Computed values

compound	symmetry	case	theory	cell volume per atom [Å³/atom]
RuPb2	No. 140	at 3 GPa	HSE	20.8
ordered PbS0.6Se0.4	No. 166	ε_[0001] = -4.5%, uniaxial	CAM-B3LYP	28.0